DFT results

clean Si0.25Ge0.75(001)-(2×1) surface, band of the bend of SiH bonded to two Ge and Si (2 modes per cell) at the reacting site after the step SiH3CH3(g) → SiH2CH3* + H* (at the two atoms of one dimer (bare Si and bare Si)), supercell cross-section 2.5 nm² | r²SCAN+rVV10 (remark: not checked against measurements; the product may have lower forms) | infrared intensity (per cell, field normal to the surface) 0.4 km/mol
amorphous InGaZnO4 with 6.9 OH per nm², band of the bend of OH bonded to Ga and In (the 2nd highest in wavenumber of 4 such; one mode per cell) at the reacting site before the step O-H* + MoO2Cl2 → O-MoO2Cl* + HCl, 1.2 nm² cell | r²SCAN+rVV10 (remark: not checked against measurements; one small patch, and a learned potential made the glass) | infrared intensity (per cell, field normal to the surface) 8.2 km/mol